{"compound": "PtPdSe4", "space_group": "P21/c", "system": "(010) surface, 11.8 Å film", "method": "DFT (PBE)", "remark": "doubtful: it includes the strain energy of another functional's geometry", "surface energy [J/m²]": 0.5}
{"compound": "Mg4S2SeTe", "space_group": "Imma", "system": "Br substituting for S (site 1 of 2), 1 in 8", "method": "DFT (PBEsol)", "cell parameter a [Å]": 7.773, "length of lattice vector b [Å]": 10.94, "lattice parameter c [Å]": 7.763, "average nearest-neighbor distance at the 6-coordinate dopant site [Å]": 2.949, "atomic volume change ΔΩ/Ω0 [%]": 2.342}
{"compound": "TiNi2AuZn2", "space_group": "P4mm", "system": "(110) surface, 8.4 Å film", "method": "DFT (PBE)", "N(E) within ~0.2 eV of EF [states/eV per atom]": 0.682, "spin polarisation of the electronic states near the Fermi level [%]": 2.56, "largest atomic spin magnetic moment [μB]": 0.146}
{"compound": "Zr2Ni2In", "space_group": "P4/mbm", "system": "(100) surface, 3.6 Å film", "method": "DFT (PBEsol)", "electron work function [eV]": 3.7}